Computed values

## TbCuAsH (P4/nmm)
Meep, on r²SCAN results
wire-grid polarisation extinction ratio for 365 nm light: 28.4 dB
365 nm transmittance as a wire-grid polarizer: 65 %